[PET-MAD (a learned potential)] O hopping along O-Si⁴⁺-O at a Si(111)/SiO2 interface, model E (around 33: Si-O-Si 151° and 127°): site energy difference (final site minus initial site) = 0.290 eV, migration energy barrier = 0.929 eV
[HSE06 (VASP, on a learned potential's structure)] P migrating along the Si³⁺–O–Si³⁺ bridge at the Si(001)/SiO2 interface (model B, site 6, ∠Si–O–Si = 137°): site energy difference (final site minus initial site) = -0.0137 eV, migration energy barrier = 0.227 eV
[PET-MAD (a learned potential)] interfacial Ge hopping in Si(110)/SiO2 (model D, pathway Si⁰-Si¹⁺-O, entry 50: r(Si-Si) = 2.33 Å, θ(Si-O-Si) = 149°): site energy difference (final site minus initial site) = -0.128 eV, migration energy barrier = 1.02 eV
[PET-MAD (a learned potential)] Cu hopping along O-Si⁴⁺-O in amorphous SiO2, model B (around 70: Si-O-Si 132° and 141°) with charge +1: site energy difference (final site minus initial site) = -2.97 eV, migration energy barrier = 0.0961 eV
[PET-MAD (a learned potential)] Si hopping along Si⁰-Si³⁺-O at a Si(110)/SiO2 interface, model D (entry 18: Si-Si 2.36 Å, Si-O-Si 129°) at -2.0% strain: site energy difference (final site minus initial site) = 0.549 eV, migration energy barrier = 1.24 eV
[HSE06 (VASP, on relaxed structures, force limit: 0.02, mesh: 4)] gallium migration via Si³⁺–Si³⁺–O in Si(001)/SiO2 interface model B (entry 1, d(Si–Si) = 2.26 Å, ∠Si–O–Si = 123°): site energy difference (final site minus initial site) = 1.30 eV, migration energy barrier = 1.32 eV
[r²SCAN (CP2K, on a learned potential's structure)] O migration along CH2–Si⁴⁺–CH2 (each CH2 substituting for O) at the Si(001)/SiO2 interface under +7.0% strain (model A, around site 10, Si–O–Si angles 134° and 118°): site energy difference (final site minus initial site) = -0.435 eV, migration energy barrier = 3.88 eV
[HSE06 (VASP, on relaxed structures)] O diffusion in a-SiO2 via the NH–Ge–CH2 path with Ge replacing Si⁴⁺ and both end groups replacing O (model B, around 1, ∠Si–O–Si = 117° and 130°, ε = -2.1%): site energy difference (final site minus initial site) = -1.44 eV, migration energy barrier = 2.82 eV
[r²SCAN (CP2K, on a learned potential's structure)] germanium migrating along a path of two O-substituting CH2 units joined by Si⁴⁺ at the interface between (110) silicon and SiO2 (model D, around site 6, with Si–O–Si angles of 127° and 123°): site energy difference (final site minus initial site) = -0.987 eV, migration energy barrier = 0.494 eV
[PET-MAD (a learned potential)] N hopping along Si¹⁺-B(for O)-Si⁴⁺ at a Si(110)/SiO2 interface, model A (across 34: Si-O-Si 164°) at +5.0% strain: site energy difference (final site minus initial site) = -1.31 eV, migration energy barrier = 1.47 eV
[PET-MAD (a learned potential)] C diffusion hop along (NH)_O–Si⁴⁺–O in Si(001)/SiO2 interface model A at a strain of +4.0% (around site 4, ∠Si–O–Si = 126° and 162°): site energy difference (final site minus initial site) = 1.84 eV, migration energy barrier = 3.27 eV
[PET-MAD (a learned potential)] Ga diffusion via the O-Y-O path around site 1 in SiO2/Si(110) interface model C at a strain of -4.0% (Y on a Si⁴⁺ site, Si-O-Si bond angles of 123° and 144°): site energy difference (final site minus initial site) = 0.622 eV, migration energy barrier = 0.683 eV
[PET-MAD (a learned potential)] O–Si(IV)–O migration pathway of beryllium at the interface between Si(001) and SiO2 (structure B strained by +5.0%, around site 9, Si–O–Si bridges of 137° and 151°): site energy difference (final site minus initial site) = -0.840 eV, migration energy barrier = 1.12 eV
[r²SCAN (VASP, relaxed)] oxygen migration step along a linkage running from Ge at the Si(0) position through Si(II) to CH2 at the O position at the interface between Si(111) and SiO2 (model C, entry no. 45, r(Si–Si) = 2.42 Å, θ(Si–O–Si) = 139°): site energy difference (final site minus initial site) = 1.37 eV, migration energy barrier = 4.13 eV
[r²SCAN (VASP, on a learned potential's structure, spin orbit: False)] Ge migration along the O–Sn–O path (Sn replacing Si⁴⁺) at the Si(110)/SiO2 interface under +4.0% strain (model A, around site 1, Si–O–Si angles of 125° and 138°): site energy difference (final site minus initial site) = 0.0129 eV, migration energy barrier = 1.74 eV
[PET-MAD (a learned potential)] Si hopping along Si⁰-Si²⁺-CH2(for O) at a Si(110)/SiO2 interface, model D (entry 40: Si-Si 2.34 Å, Si-O-Si 140°): site energy difference (final site minus initial site) = 0.0361 eV, migration energy barrier = 0.961 eV
[PET-MAD (a learned potential)] O hopping along Si⁰-Ge(for Si³⁺)-SiH2(for O) at a Si(111)/SiO2 interface, model E (entry 33: Si-Si 2.43 Å, Si-O-Si 131°): site energy difference (final site minus initial site) = 0.229 eV, migration energy barrier = 2.06 eV
[HSE06 (CP2K, on relaxed structures)] single B hop via Si⁰-Si²⁺-O (Si(001)/SiO2 interface, model B, entry #20, r(Si-Si) = 2.36 Å, θ(Si-O-Si) = 142°): site energy difference (final site minus initial site) = -0.484 eV, migration energy barrier = 1.10 eV
[HSE] carbon diffusing via Si⁰–Si³⁺–O at the SiO2/Si(110) interface strained by -2.5% (model A, entry 62: d(Si–Si) = 2.34 Å, ∠Si–O–Si = 150°): site energy difference (final site minus initial site) = 3.49 eV, migration energy barrier = 3.73 eV
[HSE06 (CP2K, on a learned potential's structure)] As hopping along Si⁰-Si²⁺-O at a Si(110)/SiO2 interface, model A (entry 40: Si-Si 2.33 Å, Si-O-Si 145°) with charge +1: site energy difference (final site minus initial site) = 1.75 eV, migration energy barrier = 2.46 eV
[PET-MAD (a learned potential)] O hopping along Si⁰-Si²⁺-SiH2(for O) at a thick Si(001)/SiO2 interface, model F (entry 52: Si-Si 2.33 Å, Si-O-Si 155°) at +4.0% strain: site energy difference (final site minus initial site) = -0.186 eV, migration energy barrier = 1.86 eV
[HSE06 (VASP, on a learned potential's structure)] single Li atom moving along the O–Si⁴⁺–O linkage around site no. 21 (θ(Si–O–Si) = 150°, 141°) at the model B Si(001)–SiO2 interface with -1.5% applied strain and a total charge of +1: site energy difference (final site minus initial site) = -0.597 eV, migration energy barrier = 0 eV
[PET-MAD (a learned potential)] single Na atom moving along the O–Si⁴⁺–O linkage around site no. 15 (θ(Si–O–Si) = 143°, 135°) at the model B Si(001)–SiO2 interface with +3.0% applied strain and a total charge of +1: site energy difference (final site minus initial site) = 0.0582 eV, migration energy barrier = 0.47 eV
[PET-MAD (a learned potential)] H hopping along Si¹⁺-Si¹⁺-S(for O) at a Si(110)/SiO2 interface, model H (entry 26: Si-Si 2.37 Å, Si-O-Si 134°) at +3.0% strain: site energy difference (final site minus initial site) = -0.109 eV, migration energy barrier = 0.919 eV